compound  symmetry  case  theory  remark  result
dhcp Al  P63/mmc  neutral Al vacancy (site 1 of 2), 36-atom cell  SCAN  -  near-Fermi-level density of states (DOS, window half-width ≈ 0.4 eV) 0.405 states/eV per atom
HfN5NbTi3  Imm2  -  r2SCAN meta-GGA  -  near-Fermi-level density of states (DOS, window half-width ≈ 0.4 eV) 0.425 states/eV per atom
GeMoSi  I4mm  neutral O interstitial defect, 27-atom cell  DFT (PBEsol)  -  near-Fermi-level density of states (DOS, window half-width ≈ 0.4 eV) 0.179 states/eV per atom
ThSiS  I4/mmm  Al substituting for Si, 1 in 10  r2SCAN+SOC  doubtful  near-Fermi-level density of states (DOS, window half-width ≈ 0.4 eV) 0.225 states/eV per atom
In3N4Y  Pm-3m  C atom occupying a N lattice site (next to 6 In), 6.25% C  DFT (PBE)  -  near-Fermi-level density of states (DOS, window half-width ≈ 0.4 eV) 0.188 states/eV per atom
ordered Ga0.6Al0.4As0.2Sb0.8  Cm  neutral Sb-on-Ga antisite (site 3 of 3), 30-atom cell  DFT (PBEsol)  -  near-Fermi-level density of states (DOS, window half-width ≈ 0.4 eV) 0.169 states/eV per atom
LaNi2B2C  I4/mmm  -  LAK  -  near-Fermi-level density of states (DOS, window half-width ≈ 0.4 eV) 0.337 states/eV per atom
InLi4Na2Sb  R-3m  neutral Na-site vacancy, 32-atom cell  PBE+D3  -  near-Fermi-level density of states (DOS, window half-width ≈ 0.4 eV) 0.337 states/eV per atom
N3Ti2Zr  P-3m1  neutral Ti-site vacancy, 24-atom cell  DFT (PBEsol)  -  near-Fermi-level density of states (DOS, window half-width ≈ 0.4 eV) 0.337 states/eV per atom
Hf2TaW2C5  C2/m  -  r2SCAN+rVV10  -  near-Fermi-level density of states (DOS, window half-width ≈ 0.4 eV) 0.257 states/eV per atom
Ag3AuPb3Sb  Pmm2  -  DFT (PBE)  -  near-Fermi-level density of states (DOS, window half-width ≈ 0.4 eV) 0.387 states/eV per atom
ordered AgCuZn0.5Cd0.5  Imm2  -  SCAN  -  near-Fermi-level density of states (DOS, window half-width ≈ 0.4 eV) 0.329 states/eV per atom
Hf2Ta3NbC6  Pm  O substituting for C (site 2 of 6), 1 in 12  DFT (PBEsol)  -  near-Fermi-level density of states (DOS, window half-width ≈ 0.4 eV) 0.262 states/eV per atom
PtNi2  P-3m1  under -3% of biaxial strain in the (0001) plane ({111} on the underlying cubic axes)  rSCAN  -  near-Fermi-level density of states (DOS, window half-width ≈ 0.4 eV) 1.157 states/eV per atom; DOS spin polarization near EF -73.00 %; largest atomic spin magnetic moment 0.829 μB
4Hc-tantalum diselenide  -  P atom occupying a Se lattice site (site 2 of 4), 1 in 24  PBE+D3(BJ)  -  near-Fermi-level density of states (DOS, window half-width ≈ 0.4 eV) 0.647 states/eV per atom
SrZn2Sb2  P-3m1  Ge substituting for Sb, 1 in 12  DFT (PBEsol)  doubtful  near-Fermi-level density of states (DOS, window half-width ≈ 0.4 eV) 0.125 states/eV per atom
zinc blende gallium bismuthide  -  S atom occupying a Bi lattice site, 1 in 16  DFT (PBEsol)  -  near-Fermi-level density of states (DOS, window half-width ≈ 0.4 eV) 0.166 states/eV per atom
Al5Co2  P63/mmc  -  TPSS  doubtful: the average over energy may be far from the value at the Fermi level itself, and can even change the other way  near-Fermi-level density of states (DOS, window half-width ≈ 0.4 eV) 0.280 states/eV per atom
Ge2MoSi4W2  Cm  neutral Mo-on-Ge antisite (next to 3 Ge, 3 Mo, 2 Si and 2 W), 27-atom cell  DFT (PBE)  -  near-Fermi-level density of states (DOS, window half-width ≈ 0.4 eV) 0.303 states/eV per atom
CuPt-type GaAs0.5Sb0.5  -  Sn atom occupying a Sb lattice site, 14.3% Sn  DFT (PBEsol)  -  near-Fermi-level density of states (DOS, window half-width ≈ 0.4 eV) 0.143 states/eV per atom
AlB2-type tantalum diboride  P6/mmm  neutral H interstitial defect, under +0.75% of biaxial strain in the (0001) plane, 24-atom cell  r2SCAN meta-GGA  -  near-Fermi-level density of states (DOS, window half-width ≈ 0.4 eV) 0.303 states/eV per atom
fluorite-type CoSi2  Fm-3m  -  DFT (PBEsol)  -  near-Fermi-level density of states (DOS, window half-width ≈ 0.4 eV) 0.368 states/eV per atom
Rh2Co7Ag3  P3m1  -  BLYP  -  near-Fermi-level density of states (DOS, window half-width ≈ 0.4 eV) 0.997 states/eV per atom; DOS spin polarization near EF -44.92 %; largest atomic spin magnetic moment 1.745 μB
3R-niobium disulphide  -  Cl atom occupying a S lattice site (site 1 of 2), 12.5% Cl  r2SCAN+rVV10  -  near-Fermi-level density of states (DOS, window half-width ≈ 0.4 eV) 0.475 states/eV per atom
GaMg6Sb  Pmm2  Si atom occupying a Sb lattice site, 1 in 4  r2SCAN+D3(BJ)  -  near-Fermi-level density of states (DOS, window half-width ≈ 0.4 eV) 0.404 states/eV per atom
Se6Ti2Zr  -  two-dimensional (2D) nanosheet  DFT (PBE)  doubtful  near-Fermi-level density of states (DOS, window half-width ≈ 0.4 eV) 0.227 states/eV per atom
BaCuP  P63/mmc  -  rSCAN  -  near-Fermi-level density of states (DOS, window half-width ≈ 0.4 eV) 0.144 states/eV per atom
BeCo2Ti  Fm-3m  -  WC  -  near-Fermi-level density of states (DOS, window half-width ≈ 0.4 eV) 0.328 states/eV per atom
Ag2Pt3  C2/m  -  TPSS  -  near-Fermi-level density of states (DOS, window half-width ≈ 0.4 eV) 0.864 states/eV per atom
gallium(II) selenide  P63/mmc  -  DFT (PBE)  -  near-Fermi-level density of states (DOS, window half-width ≈ 0.4 eV) 0.298 states/eV per atom
Hf4BNO2  P2/m  -  DFT (PBEsol)  -  near-Fermi-level density of states (DOS, window half-width ≈ 0.4 eV) 0.290 states/eV per atom; enthalpy of mixing ΔH_mix from the R-3m end members Hf2BO and Hf2NO -44.99 meV atom⁻¹
YRu3AlSi  P-6m2  -  DFT (PBE)  -  near-Fermi-level density of states (DOS, window half-width ≈ 0.4 eV) 0.931 states/eV per atom